{"compound": "tetragonal HfSiO4", "space_group": "No. 141", "system": "Y(Hf)–Y(Hf) complex, charge 0, spin 1, about C2h symmetry, nucleus: O with 1 Si at 1.60 Å and 2 Hf at 2.13 to 2.29 Å, 2.67 Å from the atom with the most spin, mean of 4 alike", "method": "r²SCAN on HSE06 geometries", "remark": "in a test radical the isotropic part was over 25% off the all-electron value", "isotropic ¹⁷O hyperfine coupling a [MHz]": -2.60, "axial ¹⁷O hyperfine coupling b (A∥ = a + 2b) [MHz]": -4.81}
{"compound": "ferroelectric orthorhombic HfO2", "system": "Si(Hf)–Ti(Hf) complex, charge -3, spin 3/2, about C1 symmetry, nucleus: O with 3 Hf at 2.07 to 2.18 Å, 4.56 Å from the atom with the most spin", "method": "HSE06", "remark": "a state with opposed spins is lower; the ground state is unsure; the electron may be partly the host's own", "isotropic ¹⁷O hyperfine coupling a [MHz]": -7.83, "axial ¹⁷O hyperfine coupling b (A∥ = a + 2b) [MHz]": -1.07, "quadrupole coupling eQVzz/h of ¹⁷O [MHz]": 1.70, "field-gradient asymmetry η": 0.84, "net spin on the atom (in its Voronoi cell) [electrons]": 0.033, "net s spin on the atom (in its PAW sphere) [electrons]": 0.003}
{"compound": "cubic Y2O3", "space_group": "Ia-3", "system": "Hf on Y's site next to interstitial H, charge +1, spin 1/2, on the Y site with 6 O at a mean 2.28 Å, about C1 symmetry, nucleus: O with 4 Y at 2.26 to 2.33 Å and 1 H at 2.42 Å, 2.42 Å from the atom with the most spin", "method": "HSE06", "remark": "this charge is never the stable one", "isotropic ¹⁷O hyperfine coupling a [MHz]": -20.9, "axial ¹⁷O hyperfine coupling b (A∥ = a + 2b) [MHz]": -13.8, "quadrupole coupling eQVzz/h of ¹⁷O [MHz]": -1.26, "field-gradient asymmetry η": 0.54, "net spin on the atom (in its Voronoi cell) [electrons]": 0.080, "net s spin on the atom (in its PAW sphere) [electrons]": 0.003}
{"compound": "baddeleyite (ZrO2)", "system": "Sc(Zr)–Ti(Zr) complex, charge 0, spin 1/2, about C1 symmetry, nucleus: O with 3 Zr at 2.04 to 2.18 Å, 2.9 Å from the atom with the most spin", "method": "HSE06", "remark": "a lower, rearranged state exists", "isotropic ¹⁷O hyperfine coupling a [MHz]": -4.25, "axial ¹⁷O hyperfine coupling b (A∥ = a + 2b) [MHz]": -4.97, "quadrupole coupling eQVzz/h of ¹⁷O [MHz]": -0.95, "field-gradient asymmetry η": 0.56, "net spin on the atom (in its Voronoi cell) [electrons]": 0.027, "net s spin on the atom (in its PAW sphere) [electrons]": 0.001}
{"compound": "alpha-quartz SiO2", "space_group": "No. 154", "system": "Ga(Si)–Li(i) complex, charge -1, spin 1/2, about C1 symmetry, nucleus: O with 2 Si at 1.60 to 1.61 Å, 3.35 Å from the atom with the most spin", "method": "r²SCAN on HSE06 geometries", "remark": "this charge is never the stable one; in a test radical the isotropic part was over 25% off the all-electron value", "isotropic ¹⁷O hyperfine coupling a [MHz]": -35.8, "axial ¹⁷O hyperfine coupling b (A∥ = a + 2b) [MHz]": -2.18}
{"compound": "anatase TiO2", "system": "Ni(Ti) defect, charge +2, spin 1, about C2 symmetry, nucleus: O with 1 Ni at 1.84 Å and 2 Ti at 2.16 to 2.37 Å, with the most spin, mean of 2 alike", "method": "HSE06", "remark": "a lower, rearranged state exists", "isotropic ¹⁷O hyperfine coupling a [MHz]": -30.7, "axial ¹⁷O hyperfine coupling b (A∥ = a + 2b) [MHz]": -66.2, "quadrupole coupling eQVzz/h of ¹⁷O [MHz]": -12.9, "field-gradient asymmetry η": 0.88, "net spin on the atom (in its Voronoi cell) [electrons]": 0.934, "net s spin on the atom (in its PAW sphere) [electrons]": 0.014}
{"compound": "antiferrodistortive TiSrO3", "system": "Re(Ti) defect, charge 0, spin 3/2, about C4h symmetry, nucleus: O with 1 Ti at 1.93 Å, 1 Re at 1.99 Å and 4 Sr at 2.78 to 2.80 Å, 1.99 Å from the atom with the most spin, mean of 6 alike", "method": "HSE06", "remark": "some of the distortion may be the host's own", "isotropic ¹⁷O hyperfine coupling a [MHz]": 0.78, "axial ¹⁷O hyperfine coupling b (A∥ = a + 2b) [MHz]": 2.07, "quadrupole coupling eQVzz/h of ¹⁷O [MHz]": -2.73, "field-gradient asymmetry η": 0.01, "net spin on the atom (in its Voronoi cell) [electrons]": 0.098, "net p spin on the atom (in its PAW sphere) [electrons]": 0.037}
{"compound": "theta-Al2O3", "system": "v(O)–H(i) complex, charge 0, spin 1/2, on the O site with 3 Al at a mean 1.79 Å, about Cs symmetry, nucleus: O with 3 Al at 1.76 to 1.87 Å, 3.07 Å from the atom with the most spin", "method": "PBEsol on HSE06 geometries", "remark": "this charge is never the stable one", "isotropic ¹⁷O hyperfine coupling a [MHz]": -16.0, "axial ¹⁷O hyperfine coupling b (A∥ = a + 2b) [MHz]": -2.35, "quadrupole coupling eQVzz/h of ¹⁷O [MHz]": 2.89, "net spin on the atom (in its Voronoi cell) [electrons]": 0.027}
{"compound": "alpha-quartz GeO2", "space_group": "P3121", "system": "Al on Ge's site next to Al on Ge's site, charge -1, spin 1/2, about C1 symmetry, nucleus: O with 1 Ge at 1.71 Å and 1 Al at 1.73 Å, 2.73 Å from the atom with the most spin", "method": "HSE06", "isotropic ¹⁷O hyperfine coupling a [MHz]": -8.86, "axial ¹⁷O hyperfine coupling b (A∥ = a + 2b) [MHz]": -8.16, "quadrupole coupling eQVzz/h of ¹⁷O [MHz]": -6.10, "field-gradient asymmetry η": 0.07, "net spin on the atom (in its Voronoi cell) [electrons]": 0.045, "net s spin on the atom (in its PAW sphere) [electrons]": 0.001}
{"compound": "MgO", "system": "Sc(Mg) defect, charge 0, spin 1/2, about D4h symmetry, nucleus: O with 5 Mg at 2.08 to 2.13 Å and 1 Sc at 2.14 Å, 2.14 Å from the atom with the most spin, mean of 2 alike", "method": "HSE06", "isotropic ¹⁷O hyperfine coupling a [MHz]": 1.65, "axial ¹⁷O hyperfine coupling b (A∥ = a + 2b) [MHz]": -0.50, "quadrupole coupling eQVzz/h of ¹⁷O [MHz]": 0.92, "field-gradient asymmetry η": 0.00, "net spin on the atom (in its Voronoi cell) [electrons]": 0.002, "net p spin on the atom (in its PAW sphere) [electrons]": -0.006}
{"compound": "monoclinic Ga2O3", "system": "C(O)–Mg(Ga) complex, charge 0, spin 1/2, on the O site with 3 Ga at a mean 1.91 Å and the Ga site with 6 O at a mean 2.00 Å, about C1 symmetry, nucleus: O with 1 C at 1.42 Å and 2 Ga at 1.91 to 2.17 Å, 1.42 Å from the atom with the most spin", "method": "DD-PBE0 on HSE06 geometries", "isotropic ¹⁷O hyperfine coupling a [MHz]": -17.0, "axial ¹⁷O hyperfine coupling b (A∥ = a + 2b) [MHz]": -22.7, "quadrupole coupling eQVzz/h of ¹⁷O [MHz]": -7.52, "net spin on the atom (in its Voronoi cell) [electrons]": 0.124}
{"compound": "ZrHfO4", "space_group": "No. 7", "system": "Sc(Hf)–Y(Hf) complex, polar orthorhombic phase, Hf and Zr in alternate (001) planes, charge -1, spin 1/2, about C1 symmetry, nucleus: O with 2 Hf at 2.05 to 2.13 Å and 1 Zr at 2.17 Å, 4.96 Å from the atom with the most spin", "method": "HSE06", "remark": "this charge is never the stable one", "isotropic ¹⁷O hyperfine coupling a [MHz]": -3.90, "axial ¹⁷O hyperfine coupling b (A∥ = a + 2b) [MHz]": -4.28, "quadrupole coupling eQVzz/h of ¹⁷O [MHz]": 1.25, "field-gradient asymmetry η": 0.53, "net spin on the atom (in its Voronoi cell) [electrons]": 0.024, "net s spin on the atom (in its PAW sphere) [electrons]": 0.001}